Computed values

We ran r2SCAN+U on NaFe(SO4)F in C2/c and found that its computed E_gap is 3.67 eV.

We ran DFT (r2SCAN) on alpha-sodium disulphide in P-62m, #189 and found that its vibrational free energy at 50 K is 32 meV/atom, its vibrational free energy at 100 K is 29 meV/atom, its vibrational free energy at 200 K is 10 meV/atom, its vibrational free energy at 298 K is -19 meV/atom, its vibrational free energy at 600 K is -151 meV/atom and its vibrational free energy at 1000 K is -385 meV/atom.